r2SCAN ΔSCF on r2SCAN+rVV10 geometries predicts that a Hf atom (in C11H24HfN3; bonded to 3 N and 5 C, and to 2 O of the surface) of reacted HfCp(NMe2)3 (split into C9H17HfN2 (on O) and C2H7N (with H from the slab, with no bond to the surface)) on amorphous HfO2 with 6.7 OH per nm² (coverage 0.84 per nm²) (remark: not checked against measurements; one small patch, and a learned potential made the glass; other products may be lower; less sure for a transition metal in a compound) has a ΔEB(Hf 4f7/2) vs. gas-phase CpHf[N(CH3)2]3 (Hf bonded to 3 N and 5 C) of -0.50 eV, an initial-state part of the Hf 4f7/2 shift (relative to Hf bonded to 3 N and 5 C in gaseous HfCp(NMe2)3) of 0.35 eV and a final-state (screening) part of the Hf 4f7/2 shift (relative to Hf bonded to 3 N and 5 C in gaseous HfCp(NMe2)3) of -0.85 eV.
r2SCAN ΔSCF on r2SCAN+rVV10 geometries gives a Hf atom (in C12H27HfO3; bonded to 3 O, and to 2 N of the surface) of the adsorbed product of the step N-H* + Hf(OtBu)4 → N-Hf(OtBu)3* + tBuOH on β-Si₃N₄(0001) surface with 6.0 NH₂ and 6.0 NH groups per nm² (coverage 0.67 per nm²) (remark: not checked against measurements; the product may have lower forms; less sure for a transition metal in a compound) a core-level Hf 4f7/2 binding-energy shift (relative to Hf bonded to 4 O in gaseous Hf(OtBu)4) of -1.06 eV, an initial-state part of the Hf 4f7/2 shift (relative to Hf bonded to 4 O in gaseous Hf(OtBu)4) of -0.10 eV and a final-state (screening) part of the Hf 4f7/2 shift (relative to Hf bonded to 4 O in gaseous Hf(OtBu)4) of -0.96 eV.
r2SCAN ΔSCF on r2SCAN+rVV10 geometries gives a Hf atom (in Cl3H2HfO3Zr; bonded to 3 O, and to 2 O of the surface) of the adsorbed product of the step Hf-O-H* + ZrCl4 → Hf-O-ZrCl3* + HCl (earlier: HfCl4 binds at O-H and loses Cl as HCl, then H2O replaces the grafted group's Cl with OH, releasing HCl (three times)) on α-cristobalite SiO2(101) with 4.9 single silanols per nm² (coverage 0.61 per nm²) (remark: not checked against measurements; the product may have lower forms; less sure for a transition metal in a compound) a Hf 4f7/2 core-level shift with respect to Hf bound to 4 Cl atoms in gaseous HfCl₄ of -1.15 eV, a Hf 4f7/2 CLS in the initial-state approximation, relative to Hf bonded to 4 Cl in an isolated HfCl₄ molecule of -0.78 eV and a Hf 4f7/2 BE shift due to final-state effects, referenced to Hf with 4 bonded Cl neighbors in HfCl₄ vapor of -0.37 eV.
PBEsol ΔSCF on r2SCAN+rVV10 geometries predicts that a Hf atom (bonded to 3 N and 5 C, and to 2 O of the surface) of intact adsorbed HfCp(NMe2)3 on bare monoclinic ZrO2(-111) (coverage 0.75 per nm²) (remark: not checked against measurements; less sure for a transition metal in a compound) has a ΔEB(Hf 4f7/2) vs. gas-phase CpHf[N(CH3)2]3 (Hf bonded to 3 N and 5 C) of 0.63 eV.
HSE06 ΔSCF on r2SCAN+rVV10 geometries predicts that a Hf atom (in C12H30HfN3; bonded to 3 N, and to 3 O of the surface) of the adsorbed product of the step O-H* + Hf(NEt2)4 → O-Hf(NEt2)3* + HNEt2 on hydroxylated (0001) surface of α-Al₂O₃ with a bridging OH density of 15.3 nm⁻² (coverage 0.73 per nm²) (remark: not checked against measurements; the product may have lower forms; less sure for a transition metal in a compound) has a core-level Hf 4f7/2 binding-energy shift (relative to Hf bonded to 4 N in gaseous Hf(NEt2)4) of -0.59 eV.
PBEsol ΔSCF on r2SCAN+rVV10 geometries predicts that a Hf atom (in H4HfN2; bonded to 2 N, and to 3 N of the surface) of the adsorbed product of the step N-H* + N-Hf(NH2)3* → (N)2Hf(NH2)2* + NH3 (earlier: HfCl4 binds at N-H and loses Cl as HCl, then NH3 replaces the grafted group's Cl with NH2, releasing HCl (three times)) on (101̄0)-oriented AlN whose outermost Al atoms each carry one NH₂ and whose outermost N atoms each carry one H (coverage 1.08 per nm²) (remark: not checked against measurements; the product may have lower forms; less sure for a transition metal in a compound) has a Hf 4f7/2 core-level shift with respect to Hf bound to 4 Cl atoms in gaseous HfCl₄ of -4.10 eV.
RPBE ΔSCF on r2SCAN+rVV10 geometries gives a Hf atom (bonded to 4 N, and to Mo of the surface) of intact adsorbed Hf(NMe2)4 on bare Mo(110) (coverage 0.89 per nm²) (remark: not checked against measurements; less sure for a transition metal in a compound) a core-level Hf 4f7/2 binding-energy shift (relative to Hf bonded to 4 N in gaseous Hf(NMe2)4, after adding the adsorbate-free surface's work function) of -0.55 eV.
PBEsol ΔSCF on r2SCAN+rVV10 geometries predicts that a Hf atom (bonded to 4 Cl, and to 2 O of the surface) of intact adsorbed HfCl4 on OH/H-terminated Si(100)-(2×1) (one of each per dimer, all OH on the same side of the dimer row) (coverage 0.85 per nm²) (remark: not checked against measurements; less sure, as electrons probably drifted into a level that the hole pulls down; less sure for a transition metal in a compound) has a Hf 4f7/2 core-level shift with respect to Hf bound to 4 Cl atoms in gaseous HfCl₄ of -2.57 eV.
r2SCAN ΔSCF on r2SCAN+rVV10 geometries predicts that a Hf atom (in C6H18HfN3; bonded to 3 N, and to 3 Ir of the surface) of the adsorbed product of the step Hf(NMe2)4 → Hf(NMe2)3* + NMe2* on bare Ir(111) (coverage 0.98 per nm²) (remark: not checked against measurements; the product may have lower forms; less sure for a transition metal in a compound) has a core-level Hf 4f7/2 binding-energy shift (relative to Hf bonded to 4 N in gaseous Hf(NMe2)4, after adding the adsorbate-free surface's work function) of 0.40 eV, an initial-state part of the Hf 4f7/2 shift (relative to Hf bonded to 4 N in gaseous Hf(NMe2)4, after adding the adsorbate-free surface's work function) of 2.71 eV and a final-state (screening) part of the Hf 4f7/2 shift (relative to Hf bonded to 4 N in gaseous Hf(NMe2)4, after adding the adsorbate-free surface's work function) of -2.31 eV.
RPBE ΔSCF on r2SCAN+rVV10 geometries predicts that a Hf atom (in Cl3Hf; bonded to 3 Cl, and to 3 Rh of the surface) of the adsorbed product of the step HfCl4 → HfCl3* + Cl* on clean Rh(111) surface (coverage 1.01 per nm²) (remark: not checked against measurements; the product may have lower forms; less sure for a transition metal in a compound) has a Hf 4f7/2 binding energy shift relative to Hf bonded to 4 Cl in gas-phase HfCl₄, with the work function of the adsorbate-free surface added of -3.50 eV.